First-principles data

Y2Sc2O in P4/mmm was studied in isotropic Eliashberg theory in r2SCAN, where its superconducting transition temperature from isotropic Eliashberg theory equals 1.6 K.
Hg2CdS3 in Imm2 was studied in HSE06 hybrid DFT, where its heat of formation equals -0.42 eV per atom.